DFT results

gaseous Ru(Me-amd)2(CO)2⁻, doublet, anion of: dicarbonylbis(N,N'-dimethylacetamidinato)ruthenium; ωB97X-D3(BJ); center-to-ligand d_min(Ru–N): 2.158 Å; largest Ru–N separation between centre and ligand: 2.565 Å; distance between the central Ru atom and a coordinating C atom: 1.846 Å; ∠C–Ru–C: 92 deg; narrowest C–Ru–N angle: 92 deg; maximum bond angle θ(C-Ru-N): 173 deg